Compound, Space group, Case, Theory, Atomic volume [Å³ per atom]
CuAu-ordered AlGaAs2, P-4m2, -, PBE+D4, 22.9
ordered Hf0.5Zr0.5S2, "P-3m1, #164", +1.6% biaxial strain in the (0001) plane, PBE+D3(BJ), 22.2
Ni2Fe3, "C2/m, #12", -, DFT-PBE, 11.5
ordered Hg0.5Zn0.5Te, "P3m1, #156", -, PET-OMat-S+D3(BJ) (machine-learned potential), 31.6